Simulation summary

Formula, Space group, System, Functional, ΔE_sub [eV]
Cs2AgNbSe4, Fddd, "Ti substituting for Nb, 1 in 4", PBEsol, 0.09
Sb4Te3, "C2/m, no. 12", "substitutional tin on the antimony site (Sn_Sb) (site 4 of 4), 1 out of 24", HSE06+D3(BJ), -0.48